Computed values

LiNbO3-type zinc metastannate (R3c, No. 161), iridium at the tin position (IrSn), 1 in every 8 substituted by MS0 → net spin magnetisation per cell 1 μB, largest local magnetic moment (spin contribution) 0.699 μB
chalcopyrite cadmium germanium arsenide (I-42d, No. 122), tungsten at the germanium position (WGe), 1 in every 8 substituted by LDA (remark: doubtful: the moment doesn't fit the electron count, so bands are partly filled on this k-mesh) → net spin magnetisation per cell 1.185 μB, largest local magnetic moment (spin contribution) 0.635 μB
Ca3V2O8 (calcium orthovanadate) (C2/m, No. 12), magnesium at the vanadium position (Mg_V), 1 in every 8 substituted by optPBE-vdW → net spin magnetisation per cell 2.999 μB, largest local magnetic moment (spin contribution) 0.646 μB
AuKRbSb (Amm2, No. 38), silicon at the antimony position (SiSb) (10-fold site), 1 in every 8 substituted by r2SCAN+D3(BJ) → net spin magnetisation per cell 1 μB, largest local magnetic moment (spin contribution) 0.206 μB
SrZrO3 (Pnma), Mo substituting for Zr, 25% Mo by SOGGA (remark: doubtful: the moment doesn't fit the electron count, so bands are partly filled on this k-mesh) → net spin magnetisation per cell 1.832 μB, largest local magnetic moment (spin contribution) 1.343 μB
SO3 (P21/c), Cu substituting for S, 1 in 8 by r2SCAN → net spin magnetisation per cell 3 μB, largest local magnetic moment (spin contribution) 1.136 μB
FeCr2O4 (iron(II) chromite) (Cmcm, No. 63), neutral chromium vacancy (VCr), supercell of 42 atoms by optB88-vdW (remark: doubtful: the moment doesn't fit the electron count, so bands are partly filled on this k-mesh) → net spin magnetisation per cell 3.171 μB, largest local magnetic moment (spin contribution) 3.743 μB
MnB (I41/amd) by HSE06 → net spin magnetisation per cell 40.52 μB, largest local magnetic moment (spin contribution) 2.787 μB
In4Ca2O7N (P1, No. 1), well-separated dopants by r2SCAN → net spin magnetisation per cell 2 μB, largest local magnetic moment (spin contribution) 0.523 μB
Na3Ca3AlSb4 (P63mc), neutral H interstitial, 44-atom cell by HSE06 (remark: doubtful) → net spin magnetisation per cell 0.500 μB, largest local magnetic moment (spin contribution) 0.031 μB
SrSc2O4 (strontium scandate) (Fd-3m, No. 227), cadmium at the scandium position (CdSc), 1 in every 8 substituted by r2SCAN → net spin magnetisation per cell 1 μB, largest local magnetic moment (spin contribution) 0.180 μB
chalcopyrite copper gallium selenide, zirconium at the copper position (ZrCu), 1 in every 8 substituted by PBEsol (remark: doubtful: the moment doesn't fit the electron count, so bands are partly filled on this k-mesh) → net spin magnetisation per cell 1.22 μB, largest local magnetic moment (spin contribution) 0.403 μB
GaRuU (P31m, No. 157), neutral gallium vacancy (VGa), supercell of 27 atoms by PBEsol (remark: doubtful) → net spin magnetisation per cell 7.192 μB
Sr2SnO4 (strontium orthostannate) (P42/ncm, No. 138), phosphorus at the oxygen position (PO) (site 2 of 3), 1 in every 16 substituted by r2SCAN → net spin magnetisation per cell 1 μB, largest local magnetic moment (spin contribution) 0.503 μB
tetragonal germania, beryllium at the germanium position (BeGe), 1 in every 8 substituted by r2SCAN (remark: doubtful: the moment doesn't fit the electron count, so bands are partly filled on this k-mesh) → net spin magnetisation per cell 1.656 μB, largest local magnetic moment (spin contribution) 0.207 μB
Ca2TeCl2 (P-3m1, No. 164), bromine at the tellurium position (BrTe), 1 in every 6 substituted by r2SCAN (remark: doubtful) → net spin magnetisation per cell 1 μB
AuAgSr2O4 (C2/m, No. 12), neutral fluorine in an interstitial position (F_i), supercell of 24 atoms by HSE06 (remark: doubtful) → net spin magnetisation per cell 1 μB
AuAgK4P2 (C2/m, No. 12), neutral phosphorus vacancy (VP), supercell of 32 atoms by r2SCAN (remark: doubtful: the moment doesn't fit the electron count, so bands are partly filled on this k-mesh) → net spin magnetisation per cell 0.850 μB, largest local magnetic moment (spin contribution) 0.036 μB
SnSrK2Br6 (R3, No. 146), antimony at the tin position (SbSn), 1 in every 4 substituted by PBEsol → net spin magnetisation per cell 1 μB, largest local magnetic moment (spin contribution) 0.436 μB
InGaZnO4 (IGZO) (R3m, No. 160), neutral nitrogen in an interstitial position (N_i), supercell of 28 atoms by TASK → net spin magnetisation per cell 1 μB, largest local magnetic moment (spin contribution) 0.574 μB
ordered ZnSe0.8Te0.2 (Cm, No. 8), iron at the zinc position (FeZn) (next to 3 Se and 1 Te), 1 in every 15 substituted by LDA → net spin magnetisation per cell 4 μB, largest local magnetic moment (spin contribution) 3.062 μB
β-yttrium pyrosilicate (C2/m, No. 12), strontium at the yttrium position (SrY), 1 in every 6 substituted by LDA → net spin magnetisation per cell 0.961 μB, largest local magnetic moment (spin contribution) 0.165 μB
Au8Cr (I4/mmm, No. 139), platinum at the gold position (PtAu) (next to 10 Au and 2 Cr), 1 in every 24 substituted by r2SCAN (remark: doubtful) → net spin magnetisation per cell 13.59 μB
cubic titanium(IV) sulfide (Fd-3m, No. 227), erbium at the titanium position (ErTi), 1 in every 16 substituted by PBEsol (remark: doubtful) → net spin magnetisation per cell 3.156 μB, largest local magnetic moment (spin contribution) 2.726 μB
rock-salt zinc(II) oxide (Fm-3m, No. 225), silicon at the zinc position (SiZn), 1 in every 16 substituted by PBEsol (remark: doubtful: the moment doesn't fit the electron count, so bands are partly filled on this k-mesh) → net spin magnetisation per cell 0.566 μB, largest local magnetic moment (spin contribution) 0.038 μB
V3Zn2O8 (C2/m, No. 12), neutral antisite vanadium on the zinc sublattice, supercell of 26 atoms by rMS-RPBEl → net spin magnetisation per cell 8.999 μB, largest local magnetic moment (spin contribution) 1.387 μB
AlWO4 (C2/m, No. 12), antimony at the tungsten position (SbW), 1 in every 6 substituted by PBEsol (remark: doubtful) → net spin magnetisation per cell 0.450 μB, largest local magnetic moment (spin contribution) 0.068 μB
wurtzite silicon carbide, tungsten at the silicon position (WSi), 1 in every 36 substituted by PBEsol → net spin magnetisation per cell 2 μB, largest local magnetic moment (spin contribution) 0.769 μB
AlIn4CuO8 (F-43m, No. 216), neutral indium vacancy (VIn), supercell of 28 atoms by HISS → net spin magnetisation per cell 3 μB, largest local magnetic moment (spin contribution) 0.973 μB
high-pressure clinoenstatite (MgSiO3) (C2/c), Fe substituting for Si, 25% Fe by r2SCAN → net spin magnetisation per cell 4 μB, largest local magnetic moment (spin contribution) 3.045 μB
MoO3 (Pnna), N substituting for O (next to 2 Mo), 1 in 24 by r2SCAN → net spin magnetisation per cell 1 μB, largest local magnetic moment (spin contribution) 0.655 μB
InCuCoSc (F-43m, No. 216), neutral antisite indium on the copper sublattice (InCu), supercell of 32 atoms by PBEsol (remark: doubtful) → net spin magnetisation per cell 1.811 μB